Calculated properties

| crystal | system | theory | maximum harmonic vibrational wavenumber [1/cm] |
|---|---|---|---|
| [In(H2P2O7)(H2O)5]⁺(aq) | octahedral, singlet, ligand bound by 1 phosphoryl O, protonated at phosphoryl O ×2; ligand, in any protonation state: pyrophosphate | B3LYP-D4/C-PCM with no outer waters | 3799 |
| [Au(OH)2(H2O)2]⁺(aq) | square planar, singlet | B3LYP-D4/C-PCM with no outer waters | 3748 |
| [In(NH3)(H2O)5]³⁺ dissolved in water | octahedral, singlet | B3LYP-D4/C-PCM with no outer waters | 3794 |
| [Co(C4H4O6)(H2O)4]⁺(aq) | octahedral, singlet, ligand bound by 1 alcohol O and 1 carboxyl O, protonated at alcohol O and carboxyl O; ligand, in any protonation state: L-tartrate | B3LYP-D4/C-PCM with no outer waters | 3794 |
| [Ti(C3H4O3)(OH)2(H2O)2] species in an aqueous medium | distorted octahedral, singlet, ligand bound by 1 alcohol O and 1 carboxyl O; ligand, in any protonation state: L-lactate | B3LYP-D4/C-PCM with no outer waters | 3827 |
| aqueous [Pb(NH3)(OH)(H2O)2]⁺ | distorted seesaw, singlet | B3LYP-D4/C-PCM with no outer waters | 3833 |
| [NbOF(OH)2(H2O)2] species in an aqueous medium | distorted octahedral, singlet | B3LYP-D4/C-PCM with no outer waters | 3837 |
| [Co(C5H5N)(H2O)5]²⁺ dissolved in water | octahedral, quartet, ligand bound by 1 ring N; ligand, in any protonation state: pyridine | B3LYP-D4/C-PCM with no outer waters | 3831 |